tetragonal BaMn2Bi2 (I4/mmm, tetragonal), (100) surface plane, 4.5 Å film / HSE06 (remark: not the ground state; doubtful) / workfunction: 3.6 eV
monoclinic WMo2Ge3Si3 (Cm, monoclinic), neutral point defect V_Mo (next to 6 Ge and 4 Si), 27-atom cell / HSE12s / average DOS within approximately ±0.4 eV of the Fermi level: 0.121 states/eV per atom
tetragonal ordered PbSe0.75Te0.25 (P4/mmm, tetragonal), point defect P_Te, 1 in 4 / HSE06 (remark: doubtful: it includes the strain energy of another functional's geometry) / ΔE_sub: 1.6 eV
monoclinic HfTi3Co2Au2 (Cm, monoclinic) / PBEsol / volume per atom: 15 Å3/atom
hexagonal Y2LuScO6 (P-6m2, hexagonal) / r2SCANh / calculated maximum gap around the Fermi energy: 4.499 eV / calculated energy of the lowest unoccupied state relative to the highest occupied state: 4.499 eV
cubic MgLa4Co (F-43m, cubic), point defect Ir_Co, 1 in 4 / r²SCAN / lattice parameter along the a axis: 14.23 angstrom / ⟨dNN⟩ (dopant site, 6-fold coordination): 2.989 angstrom / relative variation of the volume per atom: 1.118 %
monoclinic WMoSSe3 (P2/m, monoclinic), 2D sheet, 2 layers / MACE-MPA-0+D3(BJ) (machine-learned potential) / cleaving energy: 0.5 J m-2
MnGa (R-3m), Ge substituting for Ga (site 1 of 3), 1 in 13 / BEEF-vdW / average DOS within approximately ±0.4 eV of the Fermi level: 0.664 states/eV per atom / spin polarisation of the electronic states near the Fermi level: -6.02 % / net μ_spin per cell: 31.39 μ_B / largest local magnetic moment (spin contribution): 2.756 μ_B
orthorhombic SrMgSn (Pnma, orthorhombic), (100) surface plane, 4.0 Å film / HSE06 (remark: doubtful: it includes the strain energy of another functional's geometry) / γ_surf: 0.8 J m-2
orthorhombic In2SnO5 (Cmcm, orthorhombic) / r2SCAN+rVV10 / volume per atom: 14 Å3/atom
CdZn3S4 (R3m), (11-20) surface, 3.9 Å film / LDA (remark: doubtful: it includes the strain energy of another functional's geometry) / γ_surf: 0.5 J m-2
tetragonal UGeO4 (I4_1/a, tetragonal) / MS-B86bl (remark: doubtful) / calculated E_gap: 0.0 eV
orthorhombic Ag2La4HgSn (Pmmm, orthorhombic) / PBEsol / average DOS within approximately ±0.4 eV of the Fermi level: 0.963 states/eV per atom / G_Hill: 16.77 GPa / isotropic Young's modulus in the Voigt–Reuss–Hill (VRH) scheme: 45.84 GPa / maximum zone-centre vibrational frequency of the computational cell: 139.4 cm⁻¹ / Poisson's ratio νH in the Hill approximation: 0.367 / polycrystalline longitudinal sound velocity: 3.115 km/s
triclinic Cu3Nb2O8 (P-1, triclinic), (001) surface plane, 11.5 Å film / HSE06 (remark: not the ground state) / total magnetic moment per atom: 0.2 μB/atom
tetragonal Ta4AlGe (P4/mcc, tetragonal), point defect Nb_Ta, 1 in 16 / HSE06 / ΔE_sub: -0.1 eV
LaFeSi2 (P21/m), neutral Fe-on-Si antisite (3-fold site), 32-atom cell, from the pure elements / PBEsol / formation energy E_f: 2.1 eV
tetragonal Mg4ScSe5 (I4/mmm, tetragonal), point defect Cd_Mg (site 2 of 2), 1 in 20 / r2SCAN+SOC / average DOS within approximately ±0.4 eV of the Fermi level: 0.234 states/eV per atom
monoclinic Pb2Sn2SeTe3 (C2/m, monoclinic), (100) surface plane, 21.8 Å film / r2SCAN+rVV10+SOC / calculated E_gap: 0.2 eV
trigonal TaNi2P2 (P-3m1, trigonal), (10-11) surface plane, 13.8 Å film / TM / average DOS within approximately ±0.2 eV of the Fermi level: 0.583 states/eV per atom
rhombohedral ordered InP0.375Sb0.625 (R3m, rhombohedral), neutral point defect V_P (site 2 of 3), 48-atom cell / r²SCAN / average displacement of first-nearest-neighbor atoms away from the defect site: -0.266 angstrom / maximum host-atom displacement: 1.076 angstrom
monoclinic Nb2WMo6 (C2/m, monoclinic), (110) surface plane, 8.4 Å film / PET-OMAD-S (machine-learned potential) / γ_surf: 3.2 J m-2
monoclinic Mg3CuS2Te2 (C2, monoclinic) / PBEsol / volume per atom: 25 Å3/atom
orthorhombic Ta5Au (Cmmm, orthorhombic), (100) surface plane, 5.1 Å film / r²SCAN / average nearest-neighbor distance ⟨dNN⟩: 2.724 angstrom / extent of the slab's atomic coordinates along the surface normal: 3.837 angstrom / minimum distance between any two atoms: 2.680 angstrom
cubic Mg6Ga2N (Fm-3m, cubic), (111) surface plane, 9.9 Å film / r²SCAN / workfunction: 3.8 eV